DFT results

Zr3Fe2Ir [P4/mmm] by LDA -> net moment 0.16 μB/atom